First-principles data

## rutile-structured TiO2 with 1 barium substituted for titanium and 1 missing oxygen atom per 12 formula units, lowest-energy configuration found, relaxed to zero stress, space group P1, parent rutile axes with a ≤ b
LDA results
remark: not checked against measurements; the rutile cell is probably only metastable; the rutile cell is partly reconstructed; the rutile cell can't hold a distortion that may lower it; the cell is polar, so this may be a frozen ferroelectric's response; undoped rutile TiO2 comes out much too soft; includes local shifts around the defects
point-charge polarization with formal ionic charges: 20.0 μC/cm²

## Si32P4O74 model of phosphosilicate glass with one phosphorus atom per eight silicon atoms, one H2 molecule, at the migration bottleneck of one glass model, inside a ring with 9 Si, 1 P and 10 O members, centred 2.13 Å from the nearest atom before gas insertion, tightest contact 2.35 Å from guest H to host O
r²SCAN on r²SCAN+rVV10 geometries results
remark: not checked against measurements; the glass is a bond-switching model
energy barrier for permeation from the gas phase to the highest saddle point on the most favourable path through the glass: 0.33 eV
Ea for diffusion (highest transition state on the easiest route through the glass vs. the most stable site): 0.37 eV

## two-atom system of uncharged Ca and Ir in free space, energies in the center-of-mass system, collision at zero impact parameter, lowest state found
scalar-relativistic Hartree-Fock results
remark: not checked against measurements; lacks spin-orbit coupling, which matters here
classical turning point at 3 eV: 1.943 Å
classical turning point at 10 eV: 1.584 Å
classical turning point at 30 eV: 1.341 Å
classical turning point at 100 eV: 1.079 Å

## initially bare bixbyite In2O3(111), after replacing 1.7 O per nm² by 2 Cl each, 1.78 nm² cell
rev-vdW-DF2//r²SCAN+rVV10 results
vacuum level shift relative to the unmodified surface, referenced to the electrostatic potential deep in the slab: 0.56 eV

## scission of chemisorbed Mo(C6H6) into adsorbed Mo and adsorbed C6H6 on Si-terminated Mo3Si(110)
optB88-vdW//rev-vdW-DF2 results
remark: this method puts whole depositions too far uphill
reaction energy for separately adsorbed reactants and products: 1.64 eV

## H-covered Si(111) with one adatom bound to each topmost Si, etch step (*Si)Si(OH)3 + HCl(g) → *SiH + SiCl(OH)3(g) (HCl breaking the last Si-Si back bond), 1.15 nm² surface cell
r²SCAN+rVV10 results
remark: its k-points omit Γ, so the gap may be too wide
lowest unoccupied eigenvalue of the reacted slab, referenced to the vacuum level, with no gas-phase products present: -3.62 eV

## Cu(110) surface carrying 5.6 adsorbed iodine atoms per nm², with no termination before adsorption, reaction HI(g) → I(surface) + 1/2 H2(g), 0.72 nm² surface cell
r²SCAN+rVV10 results
remark: this method missed its lab check
average ΔE of reaction over the coverage range from zero to the present coverage: -2.22 eV

## Ru(0001) (clean surface), W atom (in F5W; bonded to 5 F, and to Ru of the surface) of the adsorbed product of the step WF6 → WF5* + F*, adsorbed at an areal density of 0.99/nm²
RPBE ΔSCF on r²SCAN+rVV10 geometries results
remark: not checked against measurements; the product may have lower forms; less sure for a transition metal in a compound
ΔBE(W 4f7/2) vs. W bonded to 6 F in gas-phase WF6, after adding the work function Φ of the adsorbate-free surface: -6.77 eV

## 4H-SiC, B interstitial (B_i), 4H polytype, charge +3, atom: B with 4 C at 1.74 Å and 6 Si at 2.30 to 2.31 Å, part of the defect
r2SCAN results
ground-state Bader charge of B: 1.72 e

## clean Si(001)-2×1 at an in-plane strain of −1.5%, reaction Sn (second layer) + Si (top layer) → Sn (top layer) + Si (second layer) (direct exchange between the top two layers; the two bonded atoms swap places directly, with no adatom or vacancy to help), 2.29 nm² surface cell
rev-vdW-DF2//r²SCAN+rVV10 results
remark: not checked against measurements; a bare dimer is flat rather than buckled in some state
E_rxn: -0.47 eV
reaction energy for forming the product at the most favorable site found: -0.81 eV

## amorphous In-Ga-Zn-O (In:Ga:Zn = 1:2:1), O atom (bonded to 3 Ga; 3.56 Å from the defect) at interstitial H (charge -1; as H on metal; nearest metals Ga at 1.6 Å, Zn at 2.1 Å, Ga at 2.7 Å, Ga at 3.1 Å and Ga at 3.2 Å)
HSE06 on r²SCAN geometries results
remark: such values missed their lab check; a learned potential made the glass; usually not the lowest form at this charge; includes a lasting rearrangement of the glass
¹⁷O C_Q: 5.51 MHz

## low-cristobalite SiO2(101) (single-silanol coverage: 4.9 nm⁻²), band of the antisymmetric C-H stretch of CH2 bonded to two C (one mode per cell) at the reacting site after the step O-H* + Ru(EtCp)(dmpd) → O-Ru(EtCp)* + Hdmpd (dmpd = 2,4-dimethylpentadienyl), cell area 1.6 nm²
PBEsol results
remark: the product may have lower forms
average interatomic distance in the bonds that stretch: 1.107 Å

## bare amorphous InGaZnO4, reaction NH3 → NH2* + H* (dissociative adsorption), 1.16 nm² cell
r²SCAN+rVV10 results
remark: one patch of a glass that a learned potential made
TS bond length of the new H-O bond: 0.98 Å
TS bond length of the new N-Zn bond: 1.93 Å
TS bond length of the scissile H-N bond: 2.04 Å

## gaseous NiH2, name: nickel dihydride
ωB97M-V//ωB97X-D3(BJ) results
remark: not checked against measurements
vertical detachment energy (VDE) of the anion: 1.83 eV

## SiHF2 adspecies on the Si termination of tetragonal WSi2(112)
rev-vdW-DF2 results
net charge of the adsorbed species by Bader analysis: -0.11 e
work-function difference between the surface with and without the adsorbate, one adsorbate per 1.24 nm²: 0.32 eV
highest harmonic wavenumber of the adsorbate: 2149 cm-1

## HfSiO4 (I41/amd), Si on Hf's site, charge +1, spin 1/2, about C1 symmetry, nucleus: O with 1 Si at 1.57 Å and 1 Hf at 2.05 Å, 2.57 Å from the atom with the most spin
r²SCAN on HSE06 geometries results
remark: a lower, rearranged state exists
¹⁷O nuclear quadrupole coupling e²Qq/h: -2.61 MHz
site spin magnetisation (Voronoi-cell integration): 0.131 electrons

## the reaction Ti(CH3CH(CH3)O)* → Ti* + CH3CH(CH3)O* on Al-terminated γ-TiAl(110)
rev-vdW-DF2 results
Ti-O bond length in the transition state (breaking bond): 2.78 Å
ν‡ (magnitude of the imaginary frequency, fixed slab): 144 cm-1
net adsorbate charge at the transition state from Bader analysis: -0.39 e
ΔZPE‡ (forward): -0.03 eV

## uncovered monoclinic HfO2 (-111), reaction Hf(OiPr)2* + iPrOH(g) → Hf(OiPr)3* + H* (on O) at a top Hf atom (originally bonded to 6 O), 1.31 nm² surface cell
RPBE//r²SCAN+rVV10 results
remark: not checked against measurements; a state may be metastable; crowded by its periodic images
energy change on ligand uptake: 0.76 eV

## amorphous In-Ga-Zn-O (In:Ga:Zn = 2:1:1), In atom (bonded to 6 O at 2.09 to 2.27 Å), quenched structure 7, no defects
LAK on r²SCAN geometries results
remark: such values missed their lab check, which had only other elements; a learned potential made the glass
¹¹⁵In NMR quadrupolar coupling parameter C_Q: -111 MHz

## a-Si3N4 with an areal density of 4.3 per nm² for NH2 and 4.3 per nm² for NH, reaction N-H* + HfCl4 → N-HfCl3* + HCl at a full inhibitor layer of methanesulfonic acid (bound by MeSO3H + NH2* → CH3SO3* + NH3; 3.4 per nm²), 1.16 nm² supercell
optB88-vdW//r²SCAN+rVV10 results
remark: not checked against measurements; its edge-sharing tetrahedra may be unusually reactive; one patch of a glass that a learned potential made; the slab has a lower form
transition-state energy referenced to the reactants at infinite separation: 1.00 eV
surface reaction barrier starting from the adsorbed state: 2.36 eV
shift of the transition-state energy by the inhibitor, inhibited less uninhibited surface, each at its best site: 2.22 eV
energy of the adsorbed products relative to the separated reactants: -0.28 eV
reaction energy from the separated reactants to the separated products: 0.03 eV

## O vacancy near the interface of monoclinic ZrO2(001) on amorphous SiO2, 0.6 Å deep in the a-SiO2 layer measured from interface 1, bonded to 1 Si and 1 Zr
HSE06 results
remark: one site in one model
net spin magnetic moment in charge state +1: 1 Bohr magnetons
d_min(Si-Zr) across the vacancy, q = +1: 4.39 Å
largest atomic Hirshfeld spin population, on Zr, charge state +1: 0.45 Bohr magnetons

## the gas-phase reaction AlMe2(vinyl) → AlMe2 + vinyl
PBE0-D3(BJ) results
remark: not checked against measurements
DH_298 (bond dissociation enthalpy): 366.2 kJ mol⁻¹
reaction entropy change at 298 K, 1 bar: 163 J/(mol K)

## fragmentation of surface-bound Mo((CH3)3CN)2 into the adsorbates Mo((CH3)3CN) and (CH3)3CN on the molybdenum (110) face
rev-vdW-DF2 results
remark: this method puts whole depositions too far uphill; a ligand is bound by another atom than usual; a bond is so stretched that an adsorbate may be little more than its pieces
reaction energy for separately adsorbed reactants and products: -0.32 eV

## RhAl (Pm-3m), H bound to the Al vacancy, H coordination: 2 Rh + 1 Al
r2SCAN results
minimum H-Rh distance: 1.76 Å
minimum H-Al distance: 2.05 Å
d(H–V_Al) with the vacancy at the nearest ideal Al site: 1.21 Å